Ni3PtCoFeV2 (Imm2, orthorhombic)
functional: vdW-DF2
net spin moment: 0.65 μB per atom

Co3La3Sb(0001) (P6_3/m, hexagonal), 10.6 Å film
functional: SevenNet-0 (machine-learned potential)
surface energy per unit area: 0.74 J/m2

Pt5NiCu6 (Immm), (001) surface, 5.7 Å film
functional: r2SCAN
remark: doubtful: it includes the strain energy of another functional's geometry
surface energy per unit area: 1.84 J/m2

Ag3PSe4 (Pmn21), Cr substituting for Ag (site 2 of 2), 1 in 12
functional: SCAN+rVV10
remark: doubtful: it includes the strain energy of another functional's geometry
substitutional energy: 0.13 eV

NbTa2Hf2C5 (I4/mmm, tetragonal)
functional: HSE06
density of electronic states g(E) within roughly 0.2 eV on either side of the Fermi level: 0.247 states/eV per atom

GaZnAl2Ni3 (C2/m, monoclinic)
functional: PBEsol
density of electronic states g(E) within roughly 0.4 eV on either side of the Fermi level: 0.486 states/eV per atom
ΔE_mix vs. R-3m Ni3Zn3Ga and R-3m Ni3Al3Ga: 2.421 meV atom⁻¹

Al5PSb4 (R3m), (11-20) surface, 6.4 Å film
functional: r2SCAN
electron affinity (EA): 4.88 eV

ZnCu2Sc3 (P-3m1, trigonal), neutral O_i center, 36-atom cell
functional: SOGGA
density of electronic states g(E) within roughly 0.4 eV on either side of the Fermi level: 0.853 states/eV per atom

Pt2LaMg2(100) (I4/mmm, tetragonal), 6.1 Å film
functional: LDA
calculated electronic band gap: 0.00 eV

Ca2AlGaO5 (P1)
functional: PBEsol
remark: doubtful
hole effective mass mh* harmonically averaged over directions: 1.301 m0

ScSb3Se4Te2 (Cm), sheet, 2 layers
functional: HSE06
calculated electronic band gap: 0.38 eV

Bi4Ti(100) (P4/mcc, tetragonal), 13.9 Å film
functional: HSE06
work function φ: 4.40 eV

AlTi4 (Imma, orthorhombic)
functional: r2SCAN
volume: 16.6 Å³/atom

CeRuSn (C2/m), (010) surface, 9.5 Å film
functional: HSE06
work function φ: 3.87 eV

V3TaTi4Si8 (Pmm2, orthorhombic), neutral vanadium on the titanium site (site 4 of 4), 32-atom cell
functional: r2SCAN
density of electronic states g(E) within roughly 0.4 eV on either side of the Fermi level: 0.582 states/eV per atom

Ti3Zn2Ga (Cmmm), (100) surface, 4.0 Å film
functional: r2SCAN
density of electronic states g(E) within roughly 0.2 eV on either side of the Fermi level: 1.918 states/eV per atom

Sn2NbS6 (P-31m, trigonal), atomically thin sheet, 3 layers
functional: rVV10
cleaving energy: 0.27 J/m2

InSc2Y3N6 (C2/m, monoclinic)
functional: PBEsol
volume: 13.0 Å³/atom

Nb13Rh3 (Amm2), Au substituting for Rh (next to 12 Nb and 2 Rh), 1 in 6
functional: N12
remark: doubtful: it includes the strain energy of another functional's geometry
substitutional energy: 0.79 eV

GaCdAsS(11-20) (R3m, rhombohedral), 4.0 Å film
functional: HSE06
mean nearest-neighbour (NN) spacing: 2.357 Å
slab thickness between the outermost nuclei: 2.563 Å
shortest interatomic distance: 2.274 Å

Al2PtHf6 (P-62m, hexagonal), neutral H_i center, 27-atom cell
functional: vdW-DF3-opt1
density of electronic states g(E) within roughly 0.4 eV on either side of the Fermi level: 0.796 states/eV per atom

magnesium orthogermanate (Pbam, orthorhombic)
functional: TASK
calculated Eg (direct): 5.566 eV
lab value: Mg2GeO4 (spinel, Fd-3m): optical gap = 5.1 eV (film, spectroscopic ellipsometry)

MgTl2SiTe4 (I-42m), (100) surface, 16.7 Å film
functional: r2SCAN
surface energy per unit area: 0.18 J/m2

monostrontium ruthenate (I4/mcm, tetragonal), P_Ru center, 1 in 8
functional: r2SCAN
lattice parameter a: 5.483 Å
lattice constant c: 7.886 Å
average nearest-neighbor distance at the 6-coordinate dopant site: 1.758 Å
relative change in volume per atom: -2.283 %